DFT results

| compound | space group | method | result |
|---|---|---|---|
| Sc2Cu2Bi | P4/mbm | r2SCAN meta-GGA | lightness in the CIE L*a*b* color space 77; a* value 0.00; b* value -4; chroma C* 4 |
| SnPd6TeS | I4mm | r2SCAN meta-GGA | shear modulus μ 32.4 GPa; elastic modulus 88.9 GPa; Poisson's ratio 0.37; calculated density 9.59 g cm⁻³; inverse volume compressibility 117 GPa; universal anisotropy index A^U 0.09 |
| RuTa | Pmma | r2SCAN meta-GGA | bare plasma frequency ω_pl 4.12 eV; square root of the mean-square Fermi velocity 4.84 ×10⁵ m/s; ρλ 14.4 ×10⁻¹⁶ Ω m²; smallest principal plasma frequency 2.31 eV; maximum plasma frequency 4.85 eV; ρ × λ (best axis) 10.6 ×10⁻¹⁶ Ω m² |
| RuCoY2O6 | P21/c | r2SCAN+U | net magnetization 0.00 Bohr magnetons per atom |
| Fr2Tl3Sb | C2/c | r2SCAN meta-GGA | electric field gradient (EFG) V_zz at francium nuclei 9.03 ×10²¹ V/m²; η_Q(Fr) 0.96; electric field gradient (EFG) V_zz at antimony nuclei -16.4 ×10²¹ V/m²; η_Q(Sb) 0.77; Sb quadrupolar coupling magnitude 215 MHz; highest-frequency Sb NQR line 59.2 MHz |
| Ga6IrSr2 | P-3m1 | r2SCAN meta-GGA | Sr 4d contribution to N(E_F) in states per eV per Sr atom 0.22; Ir 5d contribution to N(E_F) in states per eV per Ir atom 0.42; Ga 4s contribution to N(E_F) in states per eV per Ga atom 0.049; Ga 4p contribution to N(E_F) in states per eV per Ga atom 0.27 |
| Pd3NiZrHf2As4 | Pm | r2SCAN meta-GGA | average atomic basin volume of hafnium from Bader analysis 13.7 Å^3; average atomic basin volume of zirconium from Bader analysis 14.0 Å^3; average atomic basin volume of nickel from Bader analysis 13.0 Å^3; average atomic basin volume of palladium from Bader analysis 18.1 Å^3; average atomic basin volume of arsenic from Bader analysis 21.0 Å^3 |
| Ir3MnLa2 | R-3m | r2SCAN meta-GGA | electric field gradient (EFG) V_zz at lanthanum nuclei 4.19 ×10²¹ V/m²; η_Q(La) 0.03; La quadrupolar coupling magnitude 20.9 MHz; highest-frequency La NQR line 4.47 MHz; electric field gradient (EFG) V_zz at manganese nuclei -6.19 ×10²¹ V/m²; η_Q(Mn) 0.02 |